crystal; symmetry; system; functional; remark; result; lab value
TiTaW(11-20) surface; P3m1; 4.5 Å thin film; HSE12s; -; electron work function 4.63 eV; -
Sc5Si2Bi; Fmmm; -; mBEEF; -; density of states within about 0.4 eV of the Fermi energy 1.049 states/eV per atom; -
Ga6Al2N5P3; Cm; arsenic-on-phosphorus substitution (AsP) (site 3 of 3), sublattice concentration 1/6; DFT-PBEsol; -; density of states within about 0.4 eV of the Fermi energy 0.045 states/eV per atom; -
SnTaO3; C2; gallium-on-tin substitution (GaSn) (site 2 of 2), sublattice concentration 1/6; r²SCAN+D3(BJ)-ATM; doubtful: the moment doesn't fit the electron count, so bands are partly filled on this k-mesh; "total spin moment ms of the cell 0.778 Bohr magnetons; maximum local spin moment 0.034 Bohr magnetons"; -
YIrGe(110) surface; Pnma; 5.4 Å thin film; optB88-vdW; -; electron work function 3.39 eV; -
YScCu2Ga2; P-3m1; -; DFT-HSE06; -; density of states within about 0.2 eV of the Fermi energy 0.310 states/eV per atom; -
L12 PdCu3; Pm-3m; Y substituting for Pd, 1 in 8; optB88-vdW; -; density of states within about 0.4 eV of the Fermi energy 0.338 states/eV per atom; -
LaRh3Ga2; P6/mmm; neutral gallium vacancy defect (VGa), supercell size: 36 atoms; DFT-PBEsol; -; density of states within about 0.4 eV of the Fermi energy 0.537 states/eV per atom; -
Al6AsSb5; Pmm2; neutral antimony vacancy defect (VSb) (site 2 of 3), vs. pure elements, 48 atoms/cell; SCAN+rVV10; doubtful: it includes the strain energy of another functional's geometry; defect formation enthalpy ΔHf 3.74 eV; -
chalcopyrite cadmium tin diarsenide; I-42d; -; B3LYP; doubtful; "calculated largest energy gap near the Fermi level 0.274 eV; calculated E_LUMO − E_HOMO 0.274 eV"; band gap = 0.26 eV (chalcopyrite, 0 K)
IrCo3Te8; C2/m; sheet, 2 layers; HISS; -; calculated Eg 0.00 eV; -
Ba2GeNAs; P2_1/m; neutral barium vacancy defect (VBa) (3-fold site), vs. pure elements, 40 atoms/cell; DFT-PBEsol; -; defect formation enthalpy ΔHf 3.57 eV; -